r2SCAN run on TiSn3C4 (R3m) finished: hole mass (harmonic mean over directions) = 0.452 m_e
r2SCAN run on MgCd3Te4 (P3m1), +2% uniaxial strain along [1-100], other dimensions held (remark: without LO-TO splitting) finished: highest zone-center phonon = 251 cm-1
r2SCAN run on CaSnS2 (P4/mmm), -1.5% equibiaxial strain in (001) finished: volume = 23.3 Å³/atom
r²SCAN+rVV10 run on NiAgAl4 (P4/mmm) finished: volume = 16.6 Å³/atom